Computed values

| Compound | Symmetry | System | Method | Remark | Result |
|---|---|---|---|---|---|
| OH-terminated α-cristobalite SiO₂(101) with 4.9 single Si-OH groups per nm² | - | band of the O-H stretch of OH bonded to Hf and Si (one mode per cell) at the reacting site after the step O-H* + Hf(OiPr)4 → O-Hf(OiPr)3* + iPrOH, cell area 1.6 nm² | r2SCAN+rVV10 | such values missed their lab check in r2SCAN+rVV10; the product may have lower forms | harm. freq. 3704 cm-1; anharmonic frequency (Morse estimate) 3513 cm-1; harmonic frequency of the deuterated isotopologue (D replacing H) 2697 cm-1 |
| SiO2 on Si0.5Ge0.5(001) strained to Si | - | Si atom (bonded to 1 H at 1.62 Å, 2 Si at 2.33 to 2.34 Å and 2 Ge at 2.37 to 2.58 Å; bonded to the added H; 8.9 Å into the Si0.5Ge0.5 from the interface) at interstitial H (charge -1; 7.9 Å into the Si0.5Ge0.5 from the interface) in a stack | HSE06 ΔSCF | atoms' shifts narrowly missed their lab check; one small model of the interface; the alloy is an ordered stand-in; the frozen core made Si's shifts 12% too large in test molecules | Si 2p core-level shift (CLS) from the mean binding energy inside the Si₀.₅Ge₀.₅ in the absence of the defect -0.45 eV |
| anatase TiO2 | I41/amd | Al on Ti's site next to Y on Ti's site, charge -1, spin 1/2, about Cs symmetry, nucleus: Ti with 6 O at 1.83 to 2.16 Å, 2.16 Å from the atom with the most spin | PBEsol on HSE06 geometries | this charge is never the stable one | isotropic part of the ⁴⁷Ti hyperfine tensor 2.36 MHz; A_dip(⁴⁷Ti) (A∥ = A_iso + 2A_dip) -0.09 MHz; ⁴⁷Ti quadrupolar coupling constant 29.5 MHz; spin density integrated over the atom's Voronoi cell -0.018 electrons |
| a-ZrO₂ on a-Al₂O₃ | - | O atom (bonded to 3 Zr at 2.00 to 2.58 Å; 2.4 Å from the defect's centre; 5.4 Å into the amorphous ZrO2 from the other interface) at interstitial H (charge -1; 5.2 Å into the amorphous ZrO2 from the interface) in a stack | PBEsol ΔSCF on HSE06 geometries | atoms' shifts narrowly missed their lab check; one small model of the interface; includes a wider rearrangement of the stack | O 1s core-level shift (CLS) referenced to the same atom in the defect-free cell -0.15 eV; O 1s binding-energy shift excluding final-state screening, vs. the same atom with no defect -0.14 eV; O 1s ΔBE, final-state part (with defect minus without, same atom) -0.01 eV |
| the gas-phase protolysis RhCl3 + CH3SH → Rh(CH3S)Cl2 + HCl | - | - | PBE0-D3(BJ)//ωB97X-D3(BJ) | the same calculation in ωB97M-V missed its lab check on transition metals' reaction enthalpies; a ground state's spin is unsure | Δ_rH(298 K) -92.5 kJ mol⁻¹ |
| MgO | Fm3̄m | Mg PKA, coordinated by 6 O atoms, 184-atom supercell at 0 K | r2SCAN molecular dynamics | this method missed its lab check in oxides; the damage is inferred, as a replacement chain ran right across the periodic cell | E_d,min for any persistent damage (lowest of 10 recoil directions) 34.2 eV; minimum E_d for Frenkel-pair formation over 10 recoil directions, any atom displaced 34.2 eV |
| amorphous phase of In-Ga-Zn-O with 2:3:1 cation stoichiometry | - | O atom (neighbours Ga at 1.82 Å (which has 4 O), Ga at 1.82 Å (4 O), Zn at 2.15 Å (5 O); 2.85 Å from the defect) at interstitial H (charge -1; as H on metal; nearest metals In at 1.8 Å, In at 2.1 Å, Ga at 2.7 Å, Ga at 2.8 Å and In at 3.2 Å) | r2SCAN ΔSCF | not checked against measurements; a learned potential made the glass; the structure isn't a minimum in HSE06; usually not the lowest form at this charge; includes a lasting rearrangement of the glass; without the cell's charged background, about 0.2 eV higher per unit of positive charge | O 1s core-level shift (CLS) from the mean O binding energy in the pristine film 0.11 eV |
| a shorted capacitor of polar (Pca21) ZrO2 (001) between Ti-ended TiN(111) electrodes | - | 8 cation planes thick, rock-salt TiN strained to fit the film, abrupt single-domain model, polarization counted from cubic fluorite, with 1/2 O added and 1/2 H added for each outermost cation at its top interface, polarized toward the top interface | PBEsol with a finer k-mesh on r2SCAN+rVV10 geometries | the same calculation in HSE06 missed its lab check | Φ_n (P pointing away from the interface) 0.72 eV; electron barrier Φ_e at the interface with positive bound polarization charge 0.59 eV; hole Schottky barrier height with polarization pointing away from the interface 3.16 eV; E_F − E_V at the interface that the polarisation points towards 3.29 eV |
| hexagonal 2H-MoTe₂ (P63/mmc) with Te sites 2.08% occupied by Br (5.4×10²⁰ dopants/cm³) | - | bulk layered host, neutral dopants in periodic supercell geometry, lattice held at undoped r2SCAN+rVV10 values, site sym. m, w/o SOC | r2SCAN on r2SCAN+rVV10 geometries | not checked against measurements; another form is close in energy, and other methods may prefer it | electron–dopant coupling strength (RMS matrix element × cell volume, Δk = 0.59 Å⁻¹, 0.02 eV from the CB edge) 37 eV Å³ |
| BAs | F4̄3m | [111] tensile test under a steady hydrostatic tensile preload of 2 GPa, otherwise free to deform, stress and strain zeroed after preloading | DFT-r2SCAN | - | transverse strain along [11̄0] at 1% tensile strain -0.1 %; transverse strain along [11̄0] at 2.5% tensile strain -0.2 %; transverse strain along [11̄0] at 5% tensile strain -0.3 %; transverse strain along [11̄0] at 7.5% tensile strain -0.4 %; transverse strain along [11̄0] at 10% tensile strain -0.5 %; transverse strain along [11̄0] at 12.5% tensile strain -0.5 % |
| HfFI₃ + HF → HfF₂I₂ + HI (gas-phase protonolysis) | - | - | r2SCAN-D4//ωB97X-D3(BJ) | the same calculation in ωB97M-V missed its lab check on activation energies | activation enthalpy at 298 K relative to the separated reactants on the singlet surface -16.6 kJ mol⁻¹ |
| amorphous Ga-Zn mixed oxide with a molar Ga-to-Zn ratio of 2:1 | - | O atom (bonded to 1 Ga and 3 Zn; 3.44 Å from the defect) at an O vacancy holding two H (charge +2; as one H on metal and a hydroxyl; the missing O was bonded to 2 Ga and 1 Zn; nearest metals Zn at 1.7 Å, Ga at 1.8 Å, Ga at 3.1 Å, Ga at 3.3 Å and Ga at 3.3 Å) | LAK on r2SCAN geometries | such values missed their lab check; a learned potential made the glass; includes a lasting rearrangement of the glass; the sign means little, as η is near 1 | C_Q(¹⁷O) 1.59 MHz |
| InGaZnO₄ (R3m) containing 1.4×10²¹ cm⁻³ of Br_O defects (2.78% of O sites) | - | Ga and Zn on distinct layers, neutral supercell dopants, site coordinated by 1 Ga + 3 Zn, host r2SCAN lattice constants, m site symmetry, SOC neglected | DFT-r2SCAN | the same calculation in HSE06 missed its lab check | E_F − E_VBM 3.234 eV; doping-induced increase in optical bandgap 1.498 eV; optical effective mass of electrons m*_opt 0.465 m0; plasma energy E_p without background dielectric screening 2.01 eV |
| low-density a-InGaZnO₄ (ρ = 5.53 g/cm³) | - | In atom (bonded to 5 O; 3.23 Å from the defect) at two interstitial H from a split H2 (charge 0; as one H on metal and a hydroxyl; the metals nearest to either H are Zn at 1.7 Å, Zn at 1.7 Å, Zn at 2.3 Å, Ga at 2.4 Å and Ga at 2.6 Å) | DFT-r2SCAN | not checked against measurements; a learned potential made the glass; with the core hole its sign may differ | initial-state contribution to the In 1s binding energy shift from the average over In atoms in the defect-free film 0.24 eV; initial-state contribution to the In 1s binding energy shift, referenced to the same atom with no defect present 0.33 eV |
| the reaction CF3C(O)CCO* → CC(CF3)O* + CO* on Rh(100) | - | - | RPBE//rev-vdW-DF2 | - | E_a from the adsorbed reactant 0.52 eV |
| splitting of surface-bound SiH₂I₂ into adsorbed SiHI₂ and one hydrogen adatom on the silicon-terminated (110) face of Mo₃Si precovered with 7.4 bromine atoms per square nanometer | - | surface cell area 1.35 nm² | harmonic transition-state theory on optB88-vdW//rev-vdW-DF2 | the same calculation in rev-vdW-DF2 missed its lab check on clean surfaces' barriers; the layer rearranges into a higher form than its reference, and a lower one may exist; only an estimate, as no saddle converged | log10(k_f/s⁻¹) at 200 °C 1.1; log10(k_f/s⁻¹) at 300 °C 3.1; log10(k_f/s⁻¹) at 400 °C 4.5 |
| adsorbed CH₂OH on Mo(110) with preadsorbed CO at 12.5 per nm² | - | surface cell area 1.12 nm² | rev-vdW-DF2 | - | smallest bond length between C of the adsorbate and Mo of the surface 2.33 Å; smallest bond length between H of the adsorbate and Mo of the surface 2.04 Å; smallest bond length between O of the adsorbate and Mo of the surface 2.21 Å; longest carbon-hydrogen bond length in the adsorbate 1.12 Å; C-O bond length of the adsorbed species 1.45 Å; O-H bond length of the adsorbed species 0.99 Å |
| HfO2 | Pca21 | La on Hf's site next to Zr on Hf's site, charge 0, spin 1/2, about C1 symmetry, nucleus: Zr with 7 O at 1.98 to 2.31 Å, part of the defect, 3.69 Å from the atom with the most spin | DFT-HSE06 | a lower, rearranged state exists; the electron may be partly the host's own; the isotropic part lacks core polarization | ⁹¹Zr anisotropic hyperfine coupling constant b (A∥ = a + 2b) -0.08 MHz |
| amorphous In-Ga-Zn oxide (In:Ga:Zn = 10:1:1) | - | In atom (bonded to 5 O; 2.58 Å from the defect) at interstitial H (charge +1; as a hydroxyl; nearest metals In at 2.6 Å, In at 2.6 Å, Zn at 2.7 Å, In at 2.8 Å and In at 3.3 Å) | DFT-r2SCAN | not checked against measurements; a learned potential made the glass; without the cell's charged background, about 0.2 eV higher per unit of positive charge; with the core hole its sign may differ | initial-state contribution to the In 1s binding energy shift from the average over In atoms in the defect-free film 0.11 eV; initial-state contribution to the In 1s binding energy shift, referenced to the same atom with no defect present 0.03 eV |
| AgBiP₂Se₆ (monolayer, CuInP₂S₆-type) | - | homogeneous switching at fixed cell | DFT (LDA) | not checked against measurements | E_b for polarization reversal 70.06 meV per 10-atom cell |
| Si₀.₅Ge₀.₅ biaxially strained to match the underlying Si(001) substrate | - | Ge atom (bonded to 3 Si at 2.41 to 2.46 Å; 3.5 Å from the defect's centre; 0.5 Å into the Si0.5Ge0.5 from the interface) at a Si vacancy (charge -2; 2.0 Å into the Si from the interface) in a stack | HSE06 ΔSCF | atoms' shifts narrowly missed their lab check; one small model of the interface | Ge 2p core-level shift (CLS) referenced to the same atom in the defect-free cell -1.08 eV |
| amorphous In-Zn mixed oxide with a molar In-to-Zn ratio of 2:1 | - | In atom (with a share of the trapped electrons; neighbours O at 2.12, 2.16, 2.24 and 2.26 Å; nearest metal In at 2.92 Å; 2.81 Å from the defect) at interstitial H (charge -1; as a hydroxyl; nearest metals Zn at 2.5 Å, Zn at 2.6 Å, Zn at 2.6 Å, In at 2.7 Å and In at 2.8 Å) | r2SCAN ΔSCF | not checked against measurements; a learned potential made the glass; it may ionize in a larger cell; metals trap two of the electrons, and in HSE06 such forms are almost never as stable as charge +1; without the cell's charged background, about 0.2 eV higher per unit of positive charge | In 3d core-level shift (CLS) from the mean In binding energy in the pristine film -0.26 eV |
| rupture of the Si–N linkage upon HF₂⁻ attack on Si(NH₂)₂(OH)–NHSiH₃ (a molecular model of silicon nitride) in aqueous media | - | with 6 extra explicit water molecules and 1 M etchant, via an associative route | LC-ωPBE-D3(BJ)/SMD//B3LYP-D4 | this method missed its lab check; probably overstates the barrier, as another protonated group would leave first; a lower path may exist; ωB97M-V's Si-N barriers are far below those from measured etch rates | overall free-energy barrier ΔG‡ (25 °C, largest climb from the reactants or any earlier minimum) 62.1 kJ mol⁻¹; log10 of the Eyring rate constant per bond (s⁻¹) at 25 °C and 1 M etchant 1.9 |
| AlN(101̄0) with OH and H coadsorbed one per site on all first-layer Al and N atoms respectively | - | band of the antisymmetric Al-N stretch of NH bonded to three Al (one mode per cell) at the reacting site before the step O-H* + HfCl4 → O-HfCl3* + HCl, cell area 0.9 nm² | rev-vdW-DF2 | less sure, as it couples to atoms that were held | harm. freq. 651 cm-1 |